the reaction CHCHCHCCHCH* + O* → CHCHCCHCCH* + OH* on Rh(100) by rev-vdW-DF2 (remark: this method missed its lab check) => activation barrier from the separately adsorbed reactants 1.59 eV
reaction Ru(acac)2(CO)2* + O* → Ru(acac)(CO)2* + CH3C(O)2CHC(CH3)O* on Ru(10-11), acac: acetylacetonate by r2SCAN+rVV10//rev-vdW-DF2 (remark: the same calculation in rev-vdW-DF2 missed its lab check; the saddle is only one stage's, and another may be higher; the barrier may be far too high, as the path may not begin at the reactant's lowest pose; DFT didn't follow the whole path) => activation barrier from the separately adsorbed reactants 2.10 eV
the reaction Al(CH3)3* + MoCl5* → Al(CH3)3Cl* + MoCl4* on Mo(111) by rev-vdW-DF2 (remark: this method missed its lab check; only an estimate, as no saddle converged; further bonds break past the saddle; the top lies below the separated reactants or products) => activation barrier from the separately adsorbed reactants 0.13 eV